DFT results

Crystal & Space group & Case & Method & Remark & Result & measured \\
\hline
BaIr2As2 & I4/mmm & - & WC & - & density of states within about 0.4 eV of the Fermi level 0.492 states/eV per atom & - \\
rhombohedral Cd$_3$ZnS$_2$Te$_2$ & R3m & - & optB86b-vdW & doubtful: the gap is so narrow that the bands may be crossed or inverted & theoretical band gap 0.02 eV & - \\
TaNb5N6 & P-6m2 & - & DFT-r2SCAN & - & lattice constant a 2.967 Å; lattice constant c 16.76 Å; density 9.484 g/cm³; mean distance to the nearest neighbour 2.207 Å & - \\
tetragonal Ca$_4$AsS$_2$Cl & I4/mmm & - & DFT-r2SCAN & - & theoretical band gap 1.73 eV & - \\
Mo2SSeTe2 & R3m & -2.4% biaxial strain in the (0001) plane & rVV10 & - & mean in-plane stress, positive in tension -4.485 GPa & - \\
CaO & - & - & DD-RSH-CAM & - & theoretical band gap 6.98 eV & band gap = 7.09 eV (rock-salt) \\
triclinic MgSc$_2$Se$_2$Te$_2$ & P1 & - & DFT-r2SCAN & - & formation energy -1.36 eV per atom & - \\
hexagonal TiVC$_2$ & P6$_3$/mmc & - & BLYP & - & density of states within about 0.2 eV of the Fermi level 0.722 states/eV per atom & - \\
Mg4IrPdGe2 & P-6m2 & - & DFT-PBEsol & - & formation energy -0.48 eV per atom & - \\
trigonal AgGaSe$_2$ & P3m1 & - & DFT-r2SCAN & - & formation energy -0.39 eV per atom & AgGaSe2 (I-42d): formation enthalpy = -239.4 kJ/mol (298 K, EMF) \\
tetragonal Li$_3$UO$_4$ & I4/mmm & +3% uniaxial strain along [100], other dimensions held & PET-OMat-S (machine-learned potential) & - & energy relative to the unstrained cell 5.815 meV/atom; uniaxial stress, positive in tension 5.501 GPa & - \\
rhombohedral GaAl$_3$As$_4$ & R3m & - & DFT-r2SCAN & - & lowest optical phonon at the zone centre (negative if imaginary) 57.47 cm⁻¹; mean lattice thermal conductivity at 300 K 47.39 W/(m K); lattice thermal conductivity across the c axis at 300 K 54.48 W/(m K); mean lattice thermal conductivity at 300 K with a single isotope of each element 47.89 W/(m K) & - \\